First-principles data

1. Na2SrSbH (space group I4/mcm): r2SCAN+rVV10 ΔE vs. competing phases 19 meV per atom
2. Li4IrH3 (space group P-6m2): r2SCAN ΔE vs. competing phases 30 meV per atom, DOS(E_F) 0.16 per eV per atom